First-principles data

We ran TPSS on PdCo$_3$ (space group Cmmm) (remark: doubtful: it includes the strain energy of another functional's geometry) and found that its heat of formation is 0.11 eV per atom.
We ran GGA-PBE on Zr$_3$HfTi$_4$Si$_8$ (space group Pmm2) and found that its heat of formation is -0.51 eV per atom.
When Al5P3As2 (space group R3m) is calculated with PET-OMat-S (machine-learned potential), the heat of formation is -0.56 eV per atom.
When PbCaO$_2$ (space group P$\bar{6}$m2) is calculated with GGA-PBEsol, the heat of formation is -1.92 eV per atom.
When ZrSiS$_4$ (space group R$\bar{3}$m) is calculated with GGA-PBEsol, the heat of formation is -0.66 eV per atom.
We ran GGA-PBEsol on Ti$_2$TaAlC$_2$ (space group P6$_3$/mmc) and found that its heat of formation is -0.81 eV per atom.
When HfZr$_2$N$_3$ (space group P$\bar{3}$m1) is calculated with GGA-PBE, the heat of formation is -1.97 eV per atom.
When SrGeTeS$_6$ (space group P312) is calculated with DFT-LDA (remark: doubtful: it includes the strain energy of another functional's geometry), the heat of formation is -0.49 eV per atom.